First-principles data

According to DFT (r2SCAN), melt-quenched amorphous La0.51Ti0.49Ox (remark: a learned potential made the glass) has an ε(0) of 23.8.